{"compound": "first transition state in the aqueous oxidation of the Si-Ge bond of Si(GeH3)(OH)F-GeH3 (a cluster model of SiGe) by peracetic acid", "system": "3 further explicit waters, etchant at 1 mol/L, multistep oxidation; at this point: Si-O forms and H transfer", "method": "ωB97M-V/SMD//B3LYP-D4", "Si-Ge Wiberg bond order (bond to the leaving group)": 0.92, "intrinsic atomic orbital charge on the central Si [e]": 1.17, "intrinsic atomic orbital charge on the leaving Ge [e]": 0.17, "Si-O Wiberg bond order (forming bond)": 0.26}
{"compound": "β-Si3N4", "space_group": "P63/m", "system": "Al on Si's site next to Al on Si's site, in its lowest form at each charge", "method": "HSE06", "remark": "the pair may not be bound; the supercell may bias an open shell's anisotropy; its two charges lie on unlike sites or axes; not checked against measurements", "transition level above the valence band top at a hydrostatic volume change of -1.5% (-1/-2) [eV]": 1.590, "transition level above the valence band top at a hydrostatic volume change of +1.5% (-1/-2) [eV]": 1.585, "transition level above the valence band top at -2% biaxial strain in the (001) plane (-1/-2) [eV]": 1.481, "transition level above the valence band top at +2% biaxial strain in the (001) plane (-1/-2) [eV]": 1.711, "transition level above the valence band top at -1% strain under uniaxial stress along [100] in the most favourable orientation (-1/-2) [eV]": 1.568, "transition level above the valence band top at +1% strain under uniaxial stress along [100] in the most favourable orientation (-1/-2) [eV]": 1.614}
{"compound": "TaC", "space_group": "Fm-3m, No. 225", "system": "P hopping between interstitial positions, ground state P on a C site with the C atom pushed out, 1 bar each of PH₃ and H₂, dilute limit, no compound formation", "method": "r²SCAN + harmonic transition-state theory", "remark": "not checked against measurements; the small cell strains the interstitial, raising its energy; the small cell strains the saddle, raising its energy; reaching this path from the most stable site may cost more", "log10 of the permeability in atoms/(m s) (100 °C)": -110.4, "log10 of the permeability in atoms/(m s) (400 °C)": -51.0, "log10 of the permeability in atoms/(m s) (800 °C)": -23.4}
{"compound": "Si₀.₅Ge₀.₅(100) with each Si–Ge dimer capped by OH at Si and H at Ge, alternating sides along the row", "system": "etch step (*Ge)2(*GeH)Si(OH) + H2O(g) → (*Ge)2Si(OH)2 + *GeH2 (H2O breaking the Si-Ge dimer bond), 1.22 nm² slab cell, reaction at the Si with starting bonds of 1.66 Å to O and 2.39, 2.39 and 2.46 Å to Ge, of which the 2.46 Å one is cleaved", "method": "r²SCAN+rVV10", "remark": "this method missed its lab check on barriers; one random arrangement of the alloy", "activation barrier (from the adsorbed state) [eV]": 1.29, "transition-state energy (relative to the separated reactants) [eV]": 0.67, "reverse barrier [eV]": 1.65}